Simulation summary

Compound  Space group  Case  Theory  Result
GeSi64  P-43m, cubic  (1 0 0) slab, terminated by 8 Si over 8 Si, 8 Si, 8 Si, 8 Si, 8 Si and 8 Si and, on the other side, terminated by GeSi8 over 8 Si  r²SCAN  average surface energy of the two slab faces 1.26 J m⁻²; average of the principal surface stresses (mean of both faces, tension positive) 1.0 N/m
AuBe12  I4/mmm, tetragonal  (1 0 0) slab, terminated by Be over Be and 4 Be and, on the other side, terminated by AuBe4 over Be  r²SCAN  average surface energy of the two slab faces 1.17 J m⁻²; average of the principal surface stresses (mean of both faces, tension positive) 3.9 N/m
MgCu2-type TbAl2  -  (1 1 0) slab, terminated by TbAl over Al and, on the other side, terminated by Al over TbAl  r²SCAN  average surface energy of the two slab faces 1.51 J m⁻²; average of the principal surface stresses (mean of both faces, tension positive) 1.0 N/m
Sr2Rh4PtB4  Fmmm, orthorhombic  (0 0 1) slab, terminated by Rh2Pt over 2 B and, on the other side, terminated by 2 B over Sr  r²SCAN  average surface energy of the two slab faces 2.03 J m⁻²; average of the principal surface stresses (mean of both faces, tension positive) 0.6 N/m
MoRu7  P-6m2, hexagonal  (0001) slab, terminated by 4 Ru over MoRu3 and, on the other side, terminated by MoRu3 over 4 Ru  r²SCAN  average surface energy of the two slab faces 2.73 J m⁻²; average of the principal surface stresses (mean of both faces, tension positive) 2.7 N/m
BaPtAuAl5  Imm2, orthorhombic  (0 1 1) slab, terminated by Ba over Al and, on the other side, terminated by Al over Pt  r²SCAN  average surface energy of the two slab faces 1.22 J m⁻²; average of the principal surface stresses (mean of both faces, tension positive) 0.6 N/m
NdRh3C  Pm-3m, cubic  (1 1 1) slab, terminated by C over NdRh3 and, on the other side, terminated by NdRh3 over C  r²SCAN  average surface energy of the two slab faces 1.69 J m⁻²; average of the principal surface stresses (mean of both faces, tension positive) 2.3 N/m
Ni9AlB8  Cmcm  (111) surface, ending in Ni over B and, on the other side, ending in B over 3 B  r²SCAN  average surface energy of the two slab faces 2.22 J m⁻²; average of the principal surface stresses (mean of both faces, tension positive) 4.5 N/m
CaScMg6  P-6m2, hexagonal  (0001) slab, terminated by CaMg3 over ScMg3 and, on the other side, terminated by ScMg3 over CaMg3  r²SCAN  average surface energy of the two slab faces 0.73 J m⁻²; average of the principal surface stresses (mean of both faces, tension positive) 0.9 N/m
PbSnTe2  R3m  (01-18) surface, ending in Te over Pb and, on the other side, ending in Sn over Te  r2SCAN+rVV10  average surface energy of the two slab faces 0.36 J m⁻²; average of the principal surface stresses (mean of both faces, tension positive) 0.2 N/m
Sc4ZrO  C2/c, monoclinic  (1 0 0) slab, terminated by Sc over Zr and, on the other side, terminated by Sc over O  r²SCAN  average surface energy of the two slab faces 1.43 J m⁻²; average of the principal surface stresses (mean of both faces, tension positive) 1.2 N/m
Ba2SrB18  P4/mmm  (001) surface, ending in B over 4 B, B, Ba, B, 4 B, B and Sr and, on the other side, ending in Ba over B, 4 B, B and Sr  r²SCAN  average surface energy of the two slab faces 2.23 J m⁻²; average of the principal surface stresses (mean of both faces, tension positive) -0.6 N/m
Ti3W  Fm-3m, cubic  (1 0 0) slab, terminated by 2 Ti over TiW and, on the other side, terminated by TiW over 2 Ti  r²SCAN  average surface energy of the two slab faces 2.11 J m⁻²; average of the principal surface stresses (mean of both faces, tension positive) 2.1 N/m
DyAgPb  P63mc  (10-12) surface, ending in half a plane of Ag over Pb  r²SCAN  average surface energy of the two slab faces 1.04 J m⁻²; average of the principal surface stresses (mean of both faces, tension positive) 0.8 N/m
AgV3O8  P21/m, monoclinic  (0 0 1) slab, terminated by O over V and, on the other side, terminated by Ag over O  r²SCAN  average surface energy of the two slab faces 0.54 J m⁻²; average of the principal surface stresses (mean of both faces, tension positive) -0.4 N/m
La2InGe2  P4/mbm, tetragonal  (2 1 0) slab, terminated by In over Ge and, on the other side, terminated by Ge over Ge and La  r²SCAN  average surface energy of the two slab faces 0.84 J m⁻²; average of the principal surface stresses (mean of both faces, tension positive) 0.7 N/m
Ba3Ga10GeO20  C2/m, monoclinic  (1 1 0) slab, terminated by O over BaGa2O2 and, on the other side, terminated by O over Ga and O  r²SCAN  average surface energy of the two slab faces 1.45 J m⁻²; energy of occupied surface states above the valence band maximum 0.79 eV; average of the principal surface stresses (mean of both faces, tension positive) -0.2 N/m
Cu2InAlS4  I-4  (101) surface, ending in S over In, S and Al and, on the other side, ending in Cu over S  r²SCAN  average surface energy of the two slab faces 0.54 J m⁻²; average of the principal surface stresses (mean of both faces, tension positive) -0.1 N/m
L10 CuAu  P4/mmm, tetragonal  (1 0 0) slab, terminated by Cu over Au and, on the other side, terminated by Au over Cu  r²SCAN  average surface energy of the two slab faces 1.39 J m⁻²; average of the principal surface stresses (mean of both faces, tension positive) 1.7 N/m
AlB2-type HfB2  -  (0001) slab, terminated by Hf over 2 B and, on the other side, terminated by 2 B over Hf  r²SCAN  average surface energy of the two slab faces 4.13 J m⁻²; average of the principal surface stresses (mean of both faces, tension positive) 0.8 N/m
Pb2ZrTiO6  Cm  (010) surface, ending in half a plane of O over Pb2ZrTiO2  r²SCAN  average surface energy of the two slab faces 1.13 J m⁻²; energy of occupied surface states above the valence band maximum 0.24 eV; average of the principal surface stresses (mean of both faces, tension positive) 1.5 N/m
Sc4PdAg3  P4/mmm, tetragonal  (1 0 0) slab, terminated by PdAg3 over 4 Sc and, on the other side, terminated by 4 Sc over PdAg3  r²SCAN  average surface energy of the two slab faces 1.46 J m⁻²; average of the principal surface stresses (mean of both faces, tension positive) 1.2 N/m
CaPd2Al3  P6/mmm, hexagonal  (0001) slab, terminated by CaPd6Al3 over Ca2Al6 and, on the other side, terminated by Ca2Al6 over CaPd6Al3  r²SCAN  average surface energy of the two slab faces 1.38 J m⁻²; average of the principal surface stresses (mean of both faces, tension positive) 1.5 N/m
MnFeSi2  P21  (010) surface, ending in FeSi over MnSi and, on the other side, ending in MnSi over FeSi  r²SCAN  average surface energy of the two slab faces 1.88 J m⁻²; average of the principal surface stresses (mean of both faces, tension positive) 1.6 N/m